{"compound": "Fr2Na3Br2Cl3", "space_group": "Cm", "method": "hybrid DFT (HSE06)", "remark": "doubtful: it includes the strain energy of another functional's geometry", "energy of mixing from Fr2Na3Br5 and Fr2Na3Cl5 in the C2/m structure [meV/atom]": 2.353}